Calculated properties

compound; case; functional; remark; result
gaseous Rh(Me-amd)(CO)2; 10 Pa in 100 Pa of N2, Me-amd: N,N'-dimethylacetamidinate; unimolecular rate theory on PBE0-D3(BJ); the same calculation in ωB97M-V missed its lab check on main-group rates; "common logarithm of the upper bound to the total one-step unimolecular thermal decomposition rate in s⁻¹ at 300 °C -2.1; common logarithm of the upper bound to the total one-step unimolecular thermal decomposition rate in s⁻¹ at 400 °C 0.9"
gaseous Al(iPr-amd)(CH3)2; 10 Pa in 100 Pa of N2, iPr-amd: N,N'-diisopropylacetamidinate; unimolecular rate theory on r2SCAN-D4//PBE0-D3(BJ); the same calculation in ωB97M-V missed its lab check on main-group rates; common logarithm of the upper bound to the total one-step unimolecular thermal decomposition rate in s⁻¹ at 400 °C -1.8